Simulation summary

* As2 Hf1 O7 (No. 14): r2SCAN + spin-orbit coupling magnitude of the valence-band spin splitting 0.00 meV, valence-band spin-splitting constant 0.00 eV Å, conduction-electron spin splitting 0.00 meV, spin-splitting strength α in the conduction band 0.00 eV Å
* Lu1 N1 O4 (No. 39): r2SCAN + spin-orbit coupling magnitude of the valence-band spin splitting 2 meV, conduction-electron spin splitting 0.00 meV
* C10H20N2O2 (No. 2): r2SCAN + spin-orbit coupling magnitude of the valence-band spin splitting 0.00 meV, valence-band spin-splitting constant 0.00 eV Å, conduction-electron spin splitting 0.00 meV, spin-splitting strength α in the conduction band 0.00 eV Å
* O8 P1 Rb1 Sb2 (No. 15): r2SCAN + spin-orbit coupling magnitude of the valence-band spin splitting 0.00 meV, valence-band spin-splitting constant 0.00 eV Å, conduction-electron spin splitting 0.00 meV, spin-splitting strength α in the conduction band 0.00 eV Å
* Cs1 H4 K1 (No. 1): r2SCAN + spin-orbit coupling magnitude of the valence-band spin splitting 6 meV, conduction-electron spin splitting 0.00 meV
* Cr1 Cs1 K1 O4 (No. 11): r2SCAN + spin-orbit coupling magnitude of the valence-band spin splitting 0.00 meV, valence-band spin-splitting constant 0.00 eV Å, conduction-electron spin splitting 0.00 meV, spin-splitting strength α in the conduction band 0.00 eV Å
* Br5 Cs2 I1 Zr1 (No. 107): r2SCAN + spin-orbit coupling magnitude of the valence-band spin splitting 0.00 meV, conduction-electron spin splitting 0.00 meV
* Cu1 La1 Se3 Sn1 (No. 63): r2SCAN + spin-orbit coupling magnitude of the valence-band spin splitting 0.00 meV, valence-band spin-splitting constant 0.00 eV Å, conduction-electron spin splitting 0.00 meV, spin-splitting strength α in the conduction band 0.00 eV Å
* B3 Ca1 H1 O6 (No. 33): r2SCAN + spin-orbit coupling magnitude of the valence-band spin splitting 0.00 meV, conduction-electron spin splitting 0.00 meV
* Ba2 O1 P2 Sr2 (No. 139): r2SCAN + spin-orbit coupling magnitude of the valence-band spin splitting 0.00 meV, valence-band spin-splitting constant 0.00 eV Å, conduction-electron spin splitting 0.00 meV, spin-splitting strength α in the conduction band 0.00 eV Å
* Ce1 F6 Sr1 (No. 225): r2SCAN + spin-orbit coupling magnitude of the valence-band spin splitting 0.00 meV, valence-band spin-splitting constant 0.00 eV Å, conduction-electron spin splitting 0.00 meV, spin-splitting strength α in the conduction band 0.00 eV Å
* K3 O6 Rb1 Te2 (No. 150): r2SCAN + spin-orbit coupling magnitude of the valence-band spin splitting 0.00 meV, conduction-electron spin splitting 0.00 meV
* Bi1 In2 O8 Ta1 (No. 65): r2SCAN + spin-orbit coupling magnitude of the valence-band spin splitting 0.00 meV, valence-band spin-splitting constant 0.00 eV Å, conduction-electron spin splitting 0.00 meV, spin-splitting strength α in the conduction band 0.00 eV Å
* Al1 F5 Rb2 (No. 123): r2SCAN + spin-orbit coupling magnitude of the valence-band spin splitting 0.00 meV, valence-band spin-splitting constant 0.00 eV Å, conduction-electron spin splitting 0.00 meV, spin-splitting strength α in the conduction band 0.00 eV Å
* LiZnPSe4 (I-4): r2SCAN + spin-orbit coupling magnitude of the valence-band spin splitting 3 meV, valence-band spin-splitting constant 0.11 eV Å, conduction-electron spin splitting 0.00 meV, spin-splitting strength α in the conduction band 0.05 eV Å
* Al1 Na1 O8 Si3 (No. 7): r2SCAN + spin-orbit coupling magnitude of the valence-band spin splitting 0.00 meV, conduction-electron spin splitting 0.00 meV
* Ca1 Te2 (No. 205): r2SCAN + spin-orbit coupling magnitude of the valence-band spin splitting 0.00 meV, valence-band spin-splitting constant 0.00 eV Å, conduction-electron spin splitting 0.00 meV, spin-splitting strength α in the conduction band 0.00 eV Å
* Ba2 Cd1 O6 Po1 (No. 225): r2SCAN + spin-orbit coupling magnitude of the valence-band spin splitting 0.00 meV, valence-band spin-splitting constant 0.00 eV Å, conduction-electron spin splitting 0.00 meV, spin-splitting strength α in the conduction band 0.00 eV Å
* Be2 F8 Pb1 Tl2 (No. 166): r2SCAN + spin-orbit coupling magnitude of the valence-band spin splitting 0.00 meV, valence-band spin-splitting constant 0.00 eV Å, conduction-electron spin splitting 0.00 meV, spin-splitting strength α in the conduction band 0.00 eV Å
* Na2BiAtO6 (P21/c): r2SCAN + spin-orbit coupling magnitude of the valence-band spin splitting 0.00 meV, valence-band spin-splitting constant 0.00 eV Å, conduction-electron spin splitting 0.00 meV, spin-splitting strength α in the conduction band 0.00 eV Å
* Bi4 Mg1 O28 P8 (No. 1): r2SCAN + spin-orbit coupling magnitude of the valence-band spin splitting 8 meV, conduction-electron spin splitting 0.00 meV
* Rb2UO2Cl4·2H2O (No. 2): r2SCAN + spin-orbit coupling magnitude of the valence-band spin splitting 0.00 meV, valence-band spin-splitting constant 0.00 eV Å, conduction-electron spin splitting 0.00 meV, spin-splitting strength α in the conduction band 0.00 eV Å
* Rb2CdI2Cl2 (Ama2): r2SCAN + spin-orbit coupling magnitude of the valence-band spin splitting 0.00 meV, conduction-electron spin splitting 0.00 meV, spin-splitting strength α in the conduction band 0.14 eV Å
* ZnScInTe3 (P21/m): r2SCAN + spin-orbit coupling magnitude of the valence-band spin splitting 0.00 meV, valence-band spin-splitting constant 0.00 eV Å, conduction-electron spin splitting 0.00 meV, spin-splitting strength α in the conduction band 0.00 eV Å
* C26H34Ag2N10O6 (No. 2): r2SCAN + spin-orbit coupling magnitude of the valence-band spin splitting 0.00 meV, valence-band spin-splitting constant 0.00 eV Å, conduction-electron spin splitting 0.00 meV, spin-splitting strength α in the conduction band 0.00 eV Å
* RbZnBrCl2 (P21/m): r2SCAN + spin-orbit coupling magnitude of the valence-band spin splitting 0.00 meV, valence-band spin-splitting constant 0.00 eV Å, conduction-electron spin splitting 0.00 meV, spin-splitting strength α in the conduction band 0.00 eV Å
* Ca2 N2 Sr1 (No. 164): r2SCAN + spin-orbit coupling magnitude of the valence-band spin splitting 0.00 meV, valence-band spin-splitting constant 0.00 eV Å, conduction-electron spin splitting 0.00 meV, spin-splitting strength α in the conduction band 0.00 eV Å
* Bi1 Cl6 K1 Na2 (No. 146): r2SCAN + spin-orbit coupling magnitude of the valence-band spin splitting 19 meV, conduction-electron spin splitting 41 meV
* Hf1 Mg1 N2 (No. 62): r2SCAN + spin-orbit coupling magnitude of the valence-band spin splitting 0.00 meV, valence-band spin-splitting constant 0.00 eV Å, conduction-electron spin splitting 0.00 meV, spin-splitting strength α in the conduction band 0.00 eV Å
* O6 Pa1 Sc1 Sr2 (No. 14): r2SCAN + spin-orbit coupling magnitude of the valence-band spin splitting 0.00 meV, valence-band spin-splitting constant 0.00 eV Å, conduction-electron spin splitting 0.00 meV, spin-splitting strength α in the conduction band 0.00 eV Å
* As2 Cu1 K2 Rb3 (No. 166): r2SCAN + spin-orbit coupling magnitude of the valence-band spin splitting 0.00 meV, valence-band spin-splitting constant 0.00 eV Å, conduction-electron spin splitting 0.00 meV, spin-splitting strength α in the conduction band 0.00 eV Å
* Ba1 Bi2 Se4 (No. 63): r2SCAN + spin-orbit coupling magnitude of the valence-band spin splitting 0.00 meV, valence-band spin-splitting constant 0.00 eV Å, conduction-electron spin splitting 0.00 meV, spin-splitting strength α in the conduction band 0.00 eV Å